DFT results

When the reaction WF6 → WF5* + F* at a full inhibitor layer of (dimethylamino)trimethylsilane (bound by SiMe3(NMe2) + H* → SiC3H9* + C2H7N; 2.8 per nm²) on amorphous SiO2 with 4.1 OH per nm² (1.45 nm² cell, gas at 10 Pa) is calculated with transition-state theory on HSE06-D3(BJ)//r²SCAN+rVV10 (remark: not checked against measurements; from a constrained structure, not a true saddle; includes a rearrangement of the surface; one patch of a glass that a learned potential made; the product can fall back, so it assumes a further step that takes 1 s; the slab has a lower form; with estimated vibrations), the log10 of the net rate per site in s⁻¹ at 250 °C, for this reaction in the absence of competing ones is -19.4, the log10 of the net rate per site in s⁻¹ at 400 °C, for this reaction in the absence of competing ones is -18.3 and the log10 of the net rate per site in s⁻¹ at 550 °C, for this reaction in the absence of competing ones is -17.5.
When the reaction O-H* + Ru(tmm)(CO)3 → O-Ru(CO)3(tmm·H)* (Ru(tmm)(CO)3 = tricarbonyl(trimethylenemethane)ruthenium) at a full inhibitor layer of ethanol (bound by EtOH + OH* → C2H5O* + H2O; 4.1 per nm²), less one molecule per cell, on non-crystalline TiO2 with 4.1 surface OH groups per square nanometer (1.46 nm² surface unit cell, gas-phase pressure of 10 Pa) is calculated with transition-state theory on HSE06-D3(BJ)//r²SCAN+rVV10 (remark: not checked against measurements; one patch of a glass that a learned potential made; the product can fall back, so it assumes a further step that takes 1 s; with estimated vibrations), the log10 of the net rate per site in s⁻¹ at 150 °C, for this reaction in the absence of competing ones is -11.1, the log10 of the net rate per site in s⁻¹ at 250 °C, for this reaction in the absence of competing ones is -11.1 and the log10 of the net rate per site in s⁻¹ at 350 °C, for this reaction in the absence of competing ones is -11.6.